[vdW-DF-cx] Mg3ZnAl3Ge2 (space group P-62m), (10-10) surface, 11.7 Å film: work function = 3.83 eV